Simulation summary

Q: What does r2SCAN+rVV10 give for monoclinic SnCo3Mo3GeSi2 (#6) (remark: doubtful: the cell and its end members may not have kept one structure)?
A: The ΔH_mix relative to Mo3Co3Ge2Si2 (Pm) and Mo3Co3Sn2Si2 (Pm) is 27.35 meV/atom.